Simulation summary

Q: What does PBE give for GaInO3 (R-3c)?
A: The formation enthalpy is -1.58 eV per atom.

Q: What does r2SCAN give for Al2GaInO6 (R3) (ordered, space group R3, 88% unlike pairs)?
A: The formation enthalpy is -2.62 eV per atom.

Q: What does PBE+D3(BJ) give for InAu (P4/mmm)?
A: The formation enthalpy is -0.11 eV per atom.
As measured, InAu (phase not stated) has a formation enthalpy of -10.8 kcal/mol (298.15 K).

Q: What does r2SCAN give for BaSrTi2O6 (Fm-3m) (remark: doubtful: it includes the strain energy of another functional's geometry)?
A: The formation enthalpy is -3.45 eV per atom.

Q: What does r2SCAN give for CuCoNb (Imma) (remark: doubtful: the cells may be in different spin or electronic states, so their differences needn't come from the stated change)?
A: The formation enthalpy is 0.02 eV per atom.

Q: What does RPBE give for ZrTiN2 (R-3m) (remark: doubtful: it includes the strain energy of another functional's geometry)?
A: The formation enthalpy is -1.51 eV per atom.

Q: What does SCAN give for Ge7Si3 (R3m) (remark: doubtful: it includes the strain energy of another functional's geometry)?
A: The formation enthalpy is 0.02 eV per atom.

Task: estimate the PBE+D3 result for Mg3Zn2O5 (Immm) (remark: doubtful: it includes the strain energy of another functional's geometry).
Answer: formation enthalpy -2.20 eV per atom

Q: What does r2SCAN give for TaNb3P4 (Cc) (Cc order with 38% unlike pairs)?
A: The formation enthalpy is -1.08 eV per atom.

Q: What does SevenNet-0 (machine-learned potential) give for TlAgCs2Cl6 (P4/mmm)?
A: The formation enthalpy is -1.29 eV per atom.

Task: estimate the PET-OMat-S (machine-learned potential) result for SnCdNa2 (P63/mmc).
Answer: formation enthalpy -0.20 eV per atom

Q: What does r2SCAN give for TaZrN2 (P4/mmm) (remark: doubtful: it includes the strain energy of another functional's geometry)?
A: The formation enthalpy is -1.47 eV per atom.